First-principles data

| Formula | Symmetry | System | experimental value | Theory | Remark | Result |
|---|---|---|---|---|---|---|
| H2MnO2 | C2/m | +2% uniaxial strain along [100], other dimensions held | - | rev-vdW-DF2 | - | net magnetic moment 0.0 μB/atom |
| Zn2HgCd3Te6 | P3m1 | - | - | PET-MAD-S 1.6 (machine-learned potential) | - | shear modulus (Hill average) 13.48 GPa; Young's modulus (Hill average) 36.39 GPa; elastic constant C11 58.69 GPa; elastic constant C12 31.42 GPa; elastic constant C13 26.95 GPa; elastic constant C33 76.98 GPa |
| Ga4SeS3 | P3m1 | - | - | r2SCAN+D3(BJ) | doubtful: it includes the strain energy of another functional's geometry | formation energy -0.8 eV/atom |
| HgCdTe2 | P3m1 | +1% biaxial strain in the (0001) plane | - | Stillinger-Weber (force field) | - | energy relative to the unstrained cell 1.581 meV/atom; mean in-plane stress, positive in tension 0.751 GPa |
| Sc3InBN5 | R3m | - | - | PBE | - | formation energy -0.7 eV/atom |
| SnGe5N8 | R-3m | -0.8% biaxial strain in the (11-20) plane | - | MACE-MPA-0 (machine-learned potential) | - | energy relative to the unstrained cell 1.831 meV/atom; mean in-plane stress, positive in tension -3.436 GPa |
| ZrSiO4 | Cmmm | - | ZrSiO4 (body-centred tetragonal, I41/amd): band gap = 6.5 eV (approximate) | HSE06@PBE | - | calculated band gap 3.4 eV |
| HfZr3O8 | P-4m2 | +2.25% biaxial strain in the (100) plane | - | PBE | - | lattice constant c 10.77 Å; density 6.814 g/cm³; mean distance to the nearest neighbour 2.065 Å; shortest distance from O to its first shell of neighbours 2.046 Å; longest distance from O to its first shell of neighbours 2.094 Å; strain normal to the (100) plane -1.722 % |
| Ta3AlC4 | Cmmm | - | - | MACE-MPA-0 (machine-learned potential) | without LO-TO splitting | highest zone-center phonon frequency 699 cm-1 |
| WGaN2 | P6_3/mmc | on the lattice of FeWN2 | - | PBEsol | - | density of states within about 0.4 eV of the Fermi level 0.351 states/eV per atom |
| Ni4GeSi3 | R3 | +1% biaxial strain in the (0001) plane | - | PBEsol | - | volume 12 Å³/atom |
| trigonal Te | P3_121 | +1% biaxial strain in the (0001) plane | - | PET-MAD-S 1.6 (machine-learned potential) | - | energy relative to the unstrained cell 0.361 meV/atom; mean in-plane stress, positive in tension 0.152 GPa |